Calculated properties

r²SCAN+rVV10 predicts that wurtzite ZnO alloyed with Li and Y at 8.33% and 8.33% of the cation sites, respectively (relaxed lattice parameters and positions (zero stress), one Zn40Li4Y4O48 SQS, no configurational averaging) has a mean Born effective charge of Zn (perpendicular to c) of 2.06 e, a mean Born effective charge of Zn (along c) of 2.10 e, a mean Born effective charge of Li (perpendicular to c) of 1.04 e, a mean Born effective charge of Li (along c) of 1.07 e, a mean Born effective charge of Y (perpendicular to c) of 3.43 e and a mean Born effective charge of Y (along c) of 3.61 e.